Computed values

crystal; symmetry; functional; calculated minimum direct band gap [eV]; calculated band gap including spin-orbit coupling [eV]; ρ_calc [g/cm³]; energy relative to the most stable decomposition products [meV/atom]
MgCdGe2P4; I-4; HSEsol; 2.05; 2.04; 3.88; 6